According to DFT (PBEsol), an isolated Cu impurity in Hf5MoN6 (C2/m) has a heat of solution of Cu of 0.48 eV, a heat of solution of Cu at saturation of 0.48 eV, a change of volume by one atom of Cu of -0.9 Å³ and an excess of the heat at saturation over that from the element of 0.00 eV.

At the r2SCAN+rVV10 level, KAg2SbS4 (I-42m) shows an energy of formation of -0.48 eV per atom.

According to DFT (r2SCAN), the Tm5In3(11-22) surface (P6_3/mcm) has a work function of 3.47 eV.

According to DFT (r2SCAN), the Ba2CoO4(101) surface (Pnma) (remark: on (101), next to Ba and O) has a barrier to splitting gaseous H2 in r2SCAN of 0.473 eV, a barrier to splitting adsorbed H2 in r2SCAN of 0.57 eV, a transition-state energy for splitting H2 in r2SCAN of 0.47 eV and an energy of H2's fragments side by side in r2SCAN of 0.13 eV.